Within hybrid DFT (HSE06), SeOClF (space group Pca21) is found to have a theoretical E_g of 4.87 eV.